Computed values

an O vacancy with added Cl near the interface of orthorhombic Hf0.5Zr0.5O2(100) on amorphous SiO2 (0.3 Å deep in the o-phase Hf0.5Zr0.5O2, relative to interface 1) was studied in r2SCAN meta-GGA (remark: one site in one model; includes a wider rearrangement of the stack; the same calculation in HSE06 missed its lab check), where its (+1/-1) charge transition level above the VBM of orthorhombic Hf0.5Zr0.5O2 equals 3.71 eV.
interstitial H near the interface of orthorhombic Hf0.5Zr0.5O2(100) on amorphous Al2O3 (2.5 Å into the amorphous Al2O3 from interface 2, bonded to 1 O at charge +1, bonded to 2 Al at charge -1) was studied in r2SCAN meta-GGA (remark: one site in one model; the same calculation in HSE06 missed its lab check), where its (+1/-1) charge transition level above the VBM of orthorhombic Hf0.5Zr0.5O2 equals 3.08 eV.